DFT results

## amorphous SiO2 with 4.1 OH per nm², reaction [C4H7O2]* + Hf(NMe2)4 → NMe2* + [C4H7O2]Hf(NMe2)3 (Hf(NMe2)4 = tetrakis(dimethylamido)hafnium) at a full inhibitor layer of butanoic acid (bound by nPrCOOH + OH* → C4H7O2* + H2O; 3.4 per nm²), less one molecule per cell,, 1.45 nm² cell
r²SCAN+rVV10 results
remark: an unconfirmed saddle; one patch of a glass that a learned potential made; the slab has a lower form
atoms-in-molecules (AIM) charge of the reacting Si atom at the transition state: 3.30 e
atoms-in-molecules (AIM) charge of the reacting O atom at the transition state: -1.32 e
atoms-in-molecules (AIM) charge of the reacting Hf atom at the transition state: 2.47 e
atoms-in-molecules (AIM) charge of the reacting N atom at the transition state: -1.23 e

## alpha-Al2O3 in R-3c, Li on Al's site
DD-RSH-CAM results
remark: the host's gap may be too wide
(1-/2-) double acceptor level above the valence band: 2.90 eV
(1-/2-) double acceptor level below the conduction band: 7.08 eV